Q: What does vdW-DF-C09 give for WMnSrO₆ in P312?
A: The harmonic average of the effective mass of holes over crystal directions is 1.737 m0 and the maximum spin magnetic moment on a single atom is 2.689 μ_B.

Task: estimate the mBJ result for IrKO₂ in P-3m1 (remark: doubtful).
Answer: harmonic average of the effective mass of holes over crystal directions 2.671 m0